First-principles data

We ran r2SCAN on Ba₃CS in C2 (remark: the magnetic order is undecided) and found that its magnetization M is 0.07 Bohr magnetons per atom.

When AgBBr₄ in I-4 is calculated with r2SCAN, the magnetization M is 0.00 Bohr magnetons per atom.

When Cu₂O₆SeTi in C2/c is calculated with r2SCAN+rVV10, the magnetization M is 0.00 Bohr magnetons per atom.

When Cu₃Na₃O₄ in P-1 is calculated with r2SCAN+U, the magnetization M is 0.00 Bohr magnetons per atom.

When Fe4Ir in I4/mmm is calculated with r2SCAN, the magnetization M is 2.44 Bohr magnetons per atom.

We ran r2SCAN on CoMgPd₅V in P4/mmm (remark: the magnetic order is undecided) and found that its magnetization M is 0.00 Bohr magnetons per atom.

We ran r2SCAN+U on Ba₂CuO₈PtY₂ in Pnma (remark: the magnetic order is undecided) and found that its magnetization M is 0.00 Bohr magnetons per atom.

When Se₅Sn₃ in P-3m1 is calculated with r2SCAN+rVV10, the magnetization M is 0.00 Bohr magnetons per atom.

We ran r2SCAN+rVV10 on BiMoO₃ in P1 (remark: the magnetic order is undecided) and found that its magnetization M is 0.02 Bohr magnetons per atom.

When Al₂B in C2/m is calculated with r2SCAN, the magnetization M is 0.00 Bohr magnetons per atom.

We ran r2SCAN+rVV10 on Ge₂Sc₂Te₅ in P1 and found that its magnetization M is 0.00 Bohr magnetons per atom.

When Au₃O₆Ru₂ in C2/m is calculated with r2SCAN, the magnetization M is 0.00 Bohr magnetons per atom.

When O₆SbScTi in P-31c is calculated with r2SCAN+rVV10, the magnetization M is 0.00 Bohr magnetons per atom.

When La5Sb4P in C2/m is calculated with r2SCAN+rVV10, the magnetization M is 0.00 Bohr magnetons per atom.

We ran r2SCAN+rVV10 on GeInSb in Pnma and found that its magnetization M is 0.00 Bohr magnetons per atom.

When CuF₆Pd₂ in P2₁/c is calculated with r2SCAN, the magnetization M is 0.00 Bohr magnetons per atom.

We ran r2SCAN+U on Fe₂O₆Ru in Pbcn and found that its magnetization M is 0.00 Bohr magnetons per atom.

We ran r2SCAN+U on Cd3Fe9O16 in Pm and found that its magnetization M is 0.00 Bohr magnetons per atom.

When Ca₂F₆Ti in P-1 is calculated with r2SCAN (remark: the magnetic order is undecided), the magnetization M is 0.04 Bohr magnetons per atom.

We ran HSE06 on FeF3 in Pmma and found that its magnetization M is 0.00 Bohr magnetons per atom.

We ran r2SCAN on Ba₂ORb₂Te₂ in I4/mmm and found that its magnetization M is 0.00 Bohr magnetons per atom.

When NRb in Immm is calculated with r2SCAN+rVV10, the magnetization M is 0.00 Bohr magnetons per atom.

We ran r2SCAN+U+rVV10 on HfMn₂O₆Sn in R3 and found that its magnetization M is 0.00 Bohr magnetons per atom.

We ran r2SCAN+U on Be₂Cu₃O₅ in C2 and found that its magnetization M is 0.00 Bohr magnetons per atom.